Simulation summary

Crystal  System  Theory  Remark  Result
adsorbed HfI4 on clean anatase-TiO2(101)  coverage 0.86 × 10¹⁴ cm⁻², molecular state  r2SCAN+rVV10  -  deformation energy of the surface 2.15 eV; deformation energy of the adsorbate 3.08 eV; interaction energy of the deformed adsorbate and surface -7.74 eV; nonlocal dispersion term of the adsorption energy -0.85 eV; zero-point energy change on adsorption 0.03 eV; highest harmonic wavenumber of the adsorbate 172 cm-1
O2 precursor or reactant on a fluorinated α-Al2O3(0001) surface with 15.3 bridging fluorine atoms per nm²  coverage 0.73 × 10¹⁴ cm⁻², molecular state  r2SCAN+rVV10  -  deformation energy of the surface 0.00 eV; deformation energy of the adsorbate 0.00 eV; interaction energy of the deformed adsorbate and surface -0.11 eV; nonlocal dispersion term of the adsorption energy -0.08 eV; zero-point energy change on adsorption 0.01 eV; highest harmonic wavenumber of the adsorbate 1625 cm-1
acetylacetone (enol) adsorbed on bare Si0.5Ge0.5(100), with buckled dimers (p(2×2))  coverage 0.82 × 10¹⁴ cm⁻², molecular state  r2SCAN+rVV10  one random arrangement of the alloy  deformation energy of the surface 0.54 eV; deformation energy of the adsorbate 3.03 eV; interaction energy of the deformed adsorbate and surface -5.60 eV; nonlocal dispersion term of the adsorption energy -0.39 eV
N2 on an a-InGaZnO4 surface with an OH density of 6.9 nm⁻²  coverage 0.86 × 10¹⁴ cm⁻², molecular state  r2SCAN+rVV10  one small patch, and a learned potential made the glass; the surface is metastable, as it has a lower form  deformation energy of the surface 0.01 eV; deformation energy of the adsorbate 0.00 eV; interaction energy of the deformed adsorbate and surface -0.24 eV; nonlocal dispersion term of the adsorption energy -0.11 eV; zero-point energy change on adsorption 0.03 eV; highest harmonic wavenumber of the adsorbate 2432 cm-1
TaCl5 on Si(111) terminated by one H atom per surface Si atom  coverage 0.87 × 10¹⁴ cm⁻², molecular state  r2SCAN+rVV10  -  deformation energy of the surface 0.05 eV; deformation energy of the adsorbate 0.18 eV; interaction energy of the deformed adsorbate and surface -0.62 eV; nonlocal dispersion term of the adsorption energy -0.38 eV; zero-point energy change on adsorption 0.01 eV; highest harmonic wavenumber of the adsorbate 414 cm-1
GeH4 on clean TiN(100)  coverage 0.86 × 10¹⁴ cm⁻², molecular state  r2SCAN+rVV10  the program warned about an electronic state  deformation energy of the surface 0.01 eV; deformation energy of the adsorbate 0.01 eV; interaction energy of the deformed adsorbate and surface -0.47 eV; nonlocal dispersion term of the adsorption energy -0.22 eV; zero-point energy change on adsorption 0.04 eV; highest harmonic wavenumber of the adsorbate 2165 cm-1
SO2/Cu(111), clean surface  coverage 1.14 × 10¹⁴ cm⁻², molecular state  r2SCAN+rVV10  -  deformation energy of the surface 0.14 eV; deformation energy of the adsorbate 0.75 eV; interaction energy of the deformed adsorbate and surface -2.02 eV; nonlocal dispersion term of the adsorption energy -0.30 eV; zero-point energy change on adsorption 0.01 eV; highest harmonic wavenumber of the adsorbate 928 cm-1
SiH2(NHtBu)2 adsorbed on bare monoclinic HfO2(-111)  coverage 0.76 × 10¹⁴ cm⁻², molecular state  r2SCAN+rVV10  at best metastable, as a reacted form is lower in r2SCAN+rVV10  deformation energy of the surface 0.62 eV; deformation energy of the adsorbate 2.23 eV; interaction energy of the deformed adsorbate and surface -5.34 eV; nonlocal dispersion term of the adsorption energy -0.89 eV
RuO4 adsorbed on fluorinated wurtzite ZnO(10-10), with 11.9 F per nm²  coverage 0.75 per nm², intact  r2SCAN+rVV10  the surface is metastable, as it has a lower form  deformation energy of the surface 0.49 eV; deformation energy of the adsorbate 0.09 eV; interaction energy of the deformed adsorbate and surface -1.31 eV; nonlocal dispersion term of the adsorption energy -0.44 eV; zero-point energy change on adsorption 0.03 eV; highest harmonic wavenumber of the adsorbate 989 cm-1
PH3 adsorbed on amorphous Si3N4 (NH2: 4.3 nm⁻², NH: 4.3 nm⁻²)  coverage 0.86 × 10¹⁴ cm⁻², molecular state  r2SCAN+rVV10  one small patch, and a learned potential made the glass; the surface is metastable, as it has a lower form  deformation energy of the surface 0.01 eV; deformation energy of the adsorbate 0.00 eV; interaction energy of the deformed adsorbate and surface -0.35 eV; nonlocal dispersion term of the adsorption energy -0.18 eV; zero-point energy change on adsorption 0.05 eV; highest harmonic wavenumber of the adsorbate 2414 cm-1
GeF4 adsorbed on hydroxylated α-cristobalite SiO2(101) with 4.9 single Si–OH groups per nm²  coverage 0.61 × 10¹⁴ cm⁻², molecular state  r2SCAN+rVV10  at best metastable, as a reacted form is lower in r2SCAN+rVV10  deformation energy of the surface 0.19 eV; deformation energy of the adsorbate 0.57 eV; interaction energy of the deformed adsorbate and surface -1.40 eV; nonlocal dispersion term of the adsorption energy -0.17 eV; zero-point energy change on adsorption 0.03 eV; highest harmonic wavenumber of the adsorbate 763 cm-1
hexafluoroacetylacetone (enol) adsorbed on Ru(0001), with a quarter layer of O in hcp hollows (2×2)  coverage 0.99 × 10¹⁴ cm⁻², molecular state  r2SCAN+rVV10  -  deformation energy of the surface 0.21 eV; deformation energy of the adsorbate 2.32 eV; interaction energy of the deformed adsorbate and surface -4.02 eV; nonlocal dispersion term of the adsorption energy -0.87 eV
GaEt3 adsorbed on bare NiSi(010), in the setting Pnma, whose b is the shortest axis  coverage 0.89 × 10¹⁴ cm⁻², molecular state  r2SCAN+rVV10  partly dissociated, with a bond stretched by over 18%; the thin slab distorts; the surface is metastable, as it has a lower form; at best metastable, as a reacted form is lower in r2SCAN+rVV10  deformation energy of the surface 0.30 eV; deformation energy of the adsorbate 1.78 eV; interaction energy of the deformed adsorbate and surface -3.65 eV; nonlocal dispersion term of the adsorption energy -0.70 eV
adsorbed methanol on the bare (111) surface of platinum  coverage 0.94 × 10¹⁴ cm⁻², molecular state  r2SCAN+rVV10  -  deformation energy of the surface 0.02 eV; deformation energy of the adsorbate 0.02 eV; interaction energy of the deformed adsorbate and surface -0.75 eV; nonlocal dispersion term of the adsorption energy -0.25 eV; zero-point energy change on adsorption 0.05 eV; highest harmonic wavenumber of the adsorbate 3690 cm-1
HCl on clean NiAl(110)  coverage 1.08 × 10¹⁴ cm⁻², molecular state  r2SCAN+rVV10  -  deformation energy of the surface 0.00 eV; deformation energy of the adsorbate 0.01 eV; interaction energy of the deformed adsorbate and surface -0.25 eV; nonlocal dispersion term of the adsorption energy -0.10 eV; zero-point energy change on adsorption 0.00 eV; highest harmonic wavenumber of the adsorbate 2538 cm-1
atomic O adsorbed on hydroxylated bixbyite Y2O3(111), with 3.1 bridging OH per nm²  coverage 0.52 per nm²  r2SCAN+rVV10  a bond of the surface opens  deformation energy of the surface 1.75 eV; interaction energy of the deformed adsorbate and surface -4.77 eV; nonlocal dispersion term of the adsorption energy -0.10 eV; zero-point energy change on adsorption 0.08 eV; highest harmonic wavenumber of the adsorbate 862 cm-1